First-principles data

* Heusler MnCo2Sb: HSE06 hybrid DFT density of states within about 0.2 eV of the Fermi level 0.212 states/eV per atom, spin polarisation near the Fermi level 37.78 %, largest spin moment on one atom 3.879 μB
* SiGe7 in P-4m2, +3% uniaxial strain along [001], other dimensions held: MGGAC calculated smallest direct gap 1.404 eV
* LaNiO6I in P312: r2SCAN meta-GGA electron effective mass 0.84 m_e
* silver gold iodide (AgAuI4) in C2/m: SOGGA11 reflectance at 589 nm 12.96 %, refractive index at 589 nm 1.354, extinction coefficient at 589 nm 0.825, refractive index at 193 nm 1.887, extinction coefficient at 193 nm 1.637